First-principles data

Crystal, Symmetry, Functional, Formation enthalpy [eV/atom]
orthorhombic MnFePtNi, Pmmm, PET-OMat-S (machine-learned potential), -0.2
monoclinic Sr₃Al₂In₄, C2/m, PBEsol, -0.4
Sr2PdAg, P4/mmm, OFR2, -0.4
C4H8N3O4P, P1, MACE-MPA-0+D3(BJ) (machine-learned potential), -0.8